DFT results

r2SCAN+rVV10 predicts that Tl2InTaS2 [R3m] has a crystallographic density D_x of 9.03 g/cm^3, a decomposition energy (negative if stable) of 42 meV atom⁻¹, an E_coh of 4.29 eV atom⁻¹ and a N(E_F) of 0.34 per eV per atom.
vdW-DF3-opt2 predicts that the Ba-Al compound Ba2Al [#12] has a crystallographic density D_x of 3.70 g/cm^3, a decomposition energy (negative if stable) of 71 meV atom⁻¹ and a N(E_F) of 1.63 per eV per atom.
r2SCAN+U gives the chromium tantalum oxide CrTaO4 [#74] a crystallographic density D_x of 7.65 g/cm^3.
r2SCAN+rVV10 predicts that the lithium lanthanum selenide Li6La5Se8 [#166] has a crystallographic density D_x of 5.13 g/cm^3, a decomposition energy (negative if stable) of 15 meV atom⁻¹, an E_coh of 4.61 eV atom⁻¹ and a N(E_F) of 0.35 per eV per atom.
r2SCAN+rVV10 predicts that the rubidium thallium rhenium telluride Rb3TlRe4Te10 [#146] has a crystallographic density D_x of 6.42 g/cm^3 and an E_coh of 3.90 eV atom⁻¹.
r²SCAN predicts that As2Ga12Se13Zn [#8] has a crystallographic density D_x of 4.98 g/cm^3, a decomposition energy (negative if stable) of 20 meV atom⁻¹ and an E_coh of 3.31 eV atom⁻¹.
r2SCAN+rVV10 predicts that Ba2LaN8SrTi2Zr2 [#99] has a crystallographic density D_x of 5.74 g/cm^3, an E_coh of 6.02 eV atom⁻¹ and a N(E_F) of 0.282 per eV per atom.
PBEsol gives HgO6TeTh [#19] a crystallographic density D_x of 8.27 g/cm^3 and a decomposition energy (negative if stable) of 39 meV atom⁻¹.
r²SCAN gives CrB-type BW a crystallographic density D_x of 15.62 g/cm^3, an E_coh of 7.44 eV atom⁻¹ and a N(E_F) of 0.381 per eV per atom. In the lab, it shows a density of 15.73 g/cm³ (orthorhombic high-temperature form). In the lab, BW (tetragonal, I41/amd) shows a cohesive energy of 7.73 eV per atom (atomization energy from thermochemical data at 298 K).
r²SCAN gives the Pt-Ag-In compound Pt4AgIn5 [#156] a crystallographic density D_x of 12.23 g/cm^3, a decomposition energy (negative if stable) of 56 meV atom⁻¹, an E_coh of 4.25 eV atom⁻¹ and a N(E_F) of 0.33 per eV per atom.
r²SCAN gives the sodium barium oxide Na2Ba2O [#194] a crystallographic density D_x of 2.69 g/cm^3, a decomposition energy (negative if stable) of 81 meV atom⁻¹, an E_coh of 2.87 eV atom⁻¹ and a N(E_F) of 0.41 per eV per atom.
r2SCAN+U+rVV10 gives PbCu2O3 [Pmmn] a crystallographic density D_x of 7.49 g/cm^3 and a decomposition energy (negative if stable) of 112 meV atom⁻¹.
r2SCAN+D4 predicts that Ga4Ge3SiSe4 [R-3m] has a crystallographic density D_x of 4.87 g/cm^3 and a decomposition energy (negative if stable) of 6 meV atom⁻¹.
r2SCAN+U predicts that the potassium nickel oxide KNiO2 [#19] has a crystallographic density D_x of 3.64 g/cm^3.
r2SCAN+U predicts that Cs2HfInO12V3 [#198] has a crystallographic density D_x of 4.75 g/cm^3 and a decomposition energy (negative if stable) of -37 meV atom⁻¹.
r2SCAN+rVV10 gives C19H52Br [Pmm2] a crystallographic density D_x of 0.87 g/cm^3, a decomposition energy (negative if stable) of 50 meV atom⁻¹, an E_coh of 3.92 eV atom⁻¹ and a N(E_F) of 0.03 per eV per atom.
r²SCAN predicts that L12 GaPt3 [#221] has a crystallographic density D_x of 18.23 g/cm^3, a decomposition energy (negative if stable) of 21 meV atom⁻¹, an E_coh of 5.43 eV atom⁻¹ and a N(E_F) of 0.68 per eV per atom.
r²SCAN predicts that ordered PtHg0.25Zn0.75 [#47] has a crystallographic density D_x of 16.17 g/cm^3, a decomposition energy (negative if stable) of 47 meV atom⁻¹, an E_coh of 3.89 eV atom⁻¹ and a N(E_F) of 0.24 per eV per atom.
r²SCAN gives the calcium palladium germanide Ca2Pd2Ge [#127] a crystallographic density D_x of 5.79 g/cm^3, a decomposition energy (negative if stable) of 196 meV atom⁻¹, an E_coh of 3.87 eV atom⁻¹ and a N(E_F) of 0.62 per eV per atom.
r2SCAN+rVV10 predicts that RbTlCdSe3 [C2] has a crystallographic density D_x of 5.52 g/cm^3, a decomposition energy (negative if stable) of 1 meV atom⁻¹ and an E_coh of 2.89 eV atom⁻¹.
r2SCAN+rVV10 predicts that AsC5NaO [#160] has a crystallographic density D_x of 1.97 g/cm^3, a decomposition energy (negative if stable) of 913 meV atom⁻¹ and an E_coh of 5.31 eV atom⁻¹.
r2SCAN+rVV10 gives the cesium tin bismuth phosphide Cs5SnBi2P [#62] a crystallographic density D_x of 5.10 g/cm^3, a decomposition energy (negative if stable) of 14 meV atom⁻¹ and an E_coh of 2.31 eV atom⁻¹.
r²SCAN gives Cs2CuTe4TlV [#19] a crystallographic density D_x of 5.31 g/cm^3, a decomposition energy (negative if stable) of 9 meV atom⁻¹ and an E_coh of 3.07 eV atom⁻¹.
r²SCAN predicts that ScHf2Ir2PtSnBiTe [Imm2] has a crystallographic density D_x of 12.34 g/cm^3 and an E_coh of 5.87 eV atom⁻¹.
r²SCAN predicts that Os2Si [Pnma] has a crystallographic density D_x of 16.96 g/cm^3, an E_coh of 7.06 eV atom⁻¹ and a N(E_F) of 0.577 per eV per atom.
r²SCAN gives the Ca-Ir compound CaIr5 [#191] a crystallographic density D_x of 16.04 g/cm^3, a decomposition energy (negative if stable) of 217 meV atom⁻¹, an E_coh of 6.34 eV atom⁻¹ and a N(E_F) of 1.33 per eV per atom.
r²SCAN gives Pt3B2 [R-3c] a crystallographic density D_x of 16.41 g/cm^3, a decomposition energy (negative if stable) of 10 meV atom⁻¹, an E_coh of 6.13 eV atom⁻¹ and a N(E_F) of 0.13 per eV per atom.
r²SCAN predicts that the cesium gallium bromide CsGaBr4 [#33] has a crystallographic density D_x of 3.70 g/cm^3, a decomposition energy (negative if stable) of -125 meV atom⁻¹ and an E_coh of 2.90 eV atom⁻¹.
r2SCAN+U predicts that the lead copper gallium oxide Pb2CuGaO4 [#14] has a crystallographic density D_x of 8.21 g/cm^3 and a decomposition energy (negative if stable) of 75 meV atom⁻¹.
r²SCAN predicts that LiTi3N4 [C2/m] has a crystallographic density D_x of 4.61 g/cm^3, a decomposition energy (negative if stable) of -12 meV atom⁻¹, an E_coh of 6.08 eV atom⁻¹ and a N(E_F) of 0.20 per eV per atom.
r²SCAN predicts that SrCuB3As [I4/mmm] has a crystallographic density D_x of 5.24 g/cm^3, a decomposition energy (negative if stable) of 32 meV atom⁻¹, an E_coh of 5.06 eV atom⁻¹ and a N(E_F) of 0.12 per eV per atom.
r2SCAN+rVV10 predicts that the copper indium telluride CuInTe2 [#122] has a crystallographic density D_x of 6.04 g/cm^3, a decomposition energy (negative if stable) of -27 meV atom⁻¹ and an E_coh of 3.28 eV atom⁻¹. In experiments on it, the density is 6.1 g/cm³ (chalcopyrite) and the cohesive energy is 2.78 eV per atom (mass spectrometry).